Computed values

Calculations on PdSi (Pnma) (MnP-type structure, axes b < a < c, in shear on (010) along [100], other stresses relaxed) with RPBE yield a true shear stress (at 1.4% shear strain) of 1.01 GPa, a true shear stress (at 3.5% shear strain) of 2.46 GPa, a true shear stress (at 7% shear strain) of 4.65 GPa, a true shear stress (at 10.5% shear strain) of 6.32 GPa, a true shear stress (at 14% shear strain) of 7.36 GPa and a true shear stress (at 17.5% shear strain) of 7.75 GPa. With DFT-r2SCAN, we obtain for a Ga atom (bonded to 5 O; to 4 O without the defect; 3.92 Å from the defect) at interstitial H (charge -1; as a hydroxyl; nearest metals Zn at 2.3 Å, Zn at 2.4 Å, In at 2.6 Å, Ga at 2.6 Å and Ga at 2.7 Å) in amorphous In-Ga-Zn oxide (In:Ga:Zn = 2:3:1) (remark: not checked against measurements; a learned potential made the glass; metals trap two of the electrons, and in HSE06 such forms are almost never as stable as charge +1; includes a lasting rearrangement of the glass; without the cell's charged background, about 0.2 eV higher per unit of positive charge; with the core hole its sign may differ) an initial-state Ga 1s binding-energy shift (relative to its element's mean in the defect-free film) of -0.41 eV and an initial-state Ga 1s binding-energy shift (relative to the same atom without the defect) of -0.41 eV. With DFT-HSE06, we obtain for the (N_O–H_i) defect complex in bixbyite In2O3 (Ia-3) (M_tot = 0 μ_B at q = +2, M_tot = 1 μ_B at q = +1, metastable state at q = +2) (remark: one charge is never the lowest (negative U); a lower electronic state was found; such values missed their lab check) a relaxation energy (charge +2, from the geometry of charge +1) of 2.06 eV. Calculations on an O atom (bonded to 1 In, 1 Ga and 1 Zn; 2.92 Å from the defect) at an O vacancy holding one H (charge -1; as H on metal; the missing O was bonded to 2 In and 2 Ga; nearest metals Ga at 1.7 Å, Ga at 1.9 Å, In at 2.9 Å, In at 3.4 Å and In at 3.4 Å) in amorphous multicomponent oxide with In, Ga and Zn cations in a mole ratio of 3:2:1 with DFT-r2SCAN (remark: not checked against measurements; a learned potential made the glass; it may ionize in a larger cell; metals trap two of the electrons, and in HSE06 such forms are almost never as stable as charge +1; includes a lasting rearrangement of the glass; without the cell's charged background, about 0.2 eV higher per unit of positive charge; with the core hole its sign may differ) yield an initial-state O 1s binding-energy shift (relative to its element's mean in the defect-free film) of -0.04 eV and an initial-state O 1s binding-energy shift (relative to the same atom without the defect) of 0.17 eV. Calculations on the (Ca_Hf–W_Hf) defect complex in m-HfO2 (charge 0, atom: O with 1 W at 1.83 Å, 1 Hf at 2.19 Å and 1 Ca at 2.42 Å, 1.8 Å from the defect) with PBEsol ΔSCF on r2SCAN geometries (remark: such values missed their lab check) yield a core-level O 1s binding-energy shift (relative to the same site in the perfect crystal) of 0.62 eV and a core-level O 1s binding-energy shift (relative to the mean over O's sites in the perfect crystal) of 0.38 eV. Calculations on one N2 molecule in amorphous MgAl2O4 (at one cell's bottleneck, in a ring of 5 Al, 1 Mg and 6 O atoms, centred 1.71 Å from the nearest atom of the undisturbed glass, closest contact N to O 2.21 Å, at the transition state) with r2SCAN+rVV10 (remark: a learned potential made the glass; bonds of the glass change; the gas is partly an ion, which semilocal DFT favours; a lower path may be missing) yield a harmonic wavenumber of the guest with the glass held still (highest mode) of 2330 cm-1, a harmonic wavenumber of the guest with the glass held still (2nd highest mode) of 460 cm-1, a harmonic wavenumber of the guest with the glass held still (3rd highest mode) of 350 cm-1, a harmonic wavenumber of the guest with the glass held still (4th highest mode) of 310 cm-1 and a harmonic wavenumber of the guest with the glass held still (5th highest mode) of 220 cm-1. Calculations on 2H-phase WSe2 (P63/mmc) with 6.25% substitution of Cl for Se (dopant density 2.0×10²¹ cm⁻³) (bulk layered structure, periodically repeated neutral impurities, r2SCAN+rVV10 lattice of the pure host, spin-orbit coupling not included) with LAK on r2SCAN+rVV10 geometries (remark: the same calculation in HSE06 missed its lab check) yield an optical effective mass along c (undoped host with as many electrons in rigid bands) of 0.593 m_e and an optical effective mass perpendicular to c (undoped host with as many electrons in rigid bands) of 0.649 m_e. Calculations on polar Pca2₁ Hf0.5Zr0.5O2 with cation-site fractions of 3.12% Y and 3.12% P (at zero stress, single quasirandom Hf15Zr15YPO64 supercell without domain walls, tensor axes: 1 long axis, 3 along P (P = 0 in fluorite)) with DFT-r2SCAN (remark: not checked against measurements) yield an elastic constant C11 of 325 GPa, an elastic constant C22 of 366 GPa, an elastic constant C33 of 363 GPa, an elastic constant C23 of 131 GPa, an elastic constant C13 of 105 GPa and an elastic constant C12 of 127 GPa. With r2SCAN-D4/SMD//B3LYP-D4, we obtain for the aqueous cleavage of the Ge-O bond of GeH2(GeH3)-OH (a cluster model of germanium) by F⁻ (extra explicit waters: 3, etchant: 1 M, mechanism: associative) (remark: this method missed its lab check; no saddle was found, so a constrained structure stands in for it; in ωB97M-V/SMD it lies below a neighboring minimum, so is no barrier from that side) a Gibbs energy of the second transition state relative to the separated reactants (Ge-O breaks, 25 °C) of 76.2 kJ/mol. With r2SCAN+rVV10, we obtain for the reaction Si2H6(g) → SiH3* + SiH3* (dissociative adsorption; SiH3 goes to the N atom and SiH3 to the Al atom) at two bonded surface atoms (bare Al and bare N) on clean (10-10) surface of AlN (in-plane supercell area of 1.23 nm²) (remark: this method missed its lab check on barriers; a higher saddle may lie on the way; other bonds change too) an activation barrier (from the start of the path) of 0.08 eV, a transition-state energy (relative to the separated reactants) of -2.10 eV and a reverse barrier of 0.69 eV. With RPBE//r2SCAN+rVV10, we obtain for the removal of one surface atom as SiBr(g) on initially bare Si(111), with adatoms and rest atoms (2×2), after adsorbing 7.8 Br per nm² (1.53 nm² cell) (remark: not checked against measurements; a rebuilt layer, which a real surface needn't reach; an upper bound) a removal energy (at the easiest site found, with any ligands taken from the surface) of 3.48 eV. Calculations on the reaction Ni(dmap)2* → Ni(CH3N(CH3)CH2C(CH3)O)(dmap)* + H* on Ni/Si-terminated NiSi(111) precovered with 1.3 dmap per nm² (1.54 nm² cell, dmap: 1-dimethylamino-2-propoxide) with harmonic transition-state theory on RPBE//rev-vdW-DF2 (remark: the barrier may be far too high, as the path may not begin at the reactant's lowest pose; may be too fast, as any rise to the separated fragments isn't counted) yield a log10 of the forward rate constant in s⁻¹ (200 °C) of -5.9, a log10 of the forward rate constant in s⁻¹ (300 °C) of -2.2, a log10 of the forward rate constant in s⁻¹ (400 °C) of 0.4 and a log10 of the reaction probability per collision from the gas (300 °C, if the layer doesn't block it) of -2.2.